| Compound | Symmetry | System | Theory | Remark | Formation energy from the elements [eV per atom] | measured |
|---|---|---|---|---|---|---|
| GeSb2Se4 | - | 2D sheet | MACE-MPA-0 (machine-learned potential) | doubtful: it includes the strain energy of another functional's geometry | -0.23 | - |
| Ru2SiGe | #225 | superlattice with 1/1 periodicity | PET-MAD-S 1.6 (machine-learned potential) | - | -0.43 | - |
| Sr2SiGeO6 | #51 | superlattice with 2/2 periodicity | SCAN | doubtful: it includes the strain energy of another functional's geometry | -2.78 | - |
| L12 Co3Ti | - | - | LDA | doubtful | -0.36 | - |
| 2H-silver gallium oxide | - | - | r2SCAN | - | -1.45 | - |
| MoCoAs2 | #194 | - | HSE06 | doubtful: it includes the strain energy of another functional's geometry | -0.26 | - |
| NiLa | #194 | - | WC | doubtful: it includes the strain energy of another functional's geometry | -0.12 | NiLa (CrB type, Cmcm): formation enthalpy = -0.257 eV/atom |
| RbCs2Cu3P2 | R-3m | - | LDA | doubtful: it includes the strain energy of another functional's geometry | -0.26 | - |
| Y2GaSn2 | Immm | - | r²SCAN+D3(BJ) | doubtful: it includes the strain energy of another functional's geometry | -0.71 | - |
| ZnCdSb2P2 | Pm | 1 + 1 superlattice | PET-OMat-S (machine-learned potential) | - | 0.17 | - |
| AlSnGaNi2 | #10 | superlattice with 1/1 periodicity | vdW-DF2 | doubtful: it includes the strain energy of another functional's geometry | -0.07 | - |
| NiNb | #51 | - | PBEsol | - | -0.17 | NiNb (phase not stated): formation enthalpy = -45.2 kJ/mol |
| Al2SbAs | P-6m2 | 3 + 3 superlattice | PBEsol | - | -0.11 | - |
| MoP (molybdenum phosphide) | #187 | - | PBEsol | - | -0.76 | - |
| delta′-NbN | P63/mmc | - | r²SCAN+rVV10 | doubtful: it includes the strain energy of another functional's geometry | -1.44 | NbN (phase not stated): formation enthalpy = -56.2 kcal/mol (298 K) |
| Nb2SeS | #25 | superlattice with 3/3 periodicity | SOGGA | - | -0.90 | - |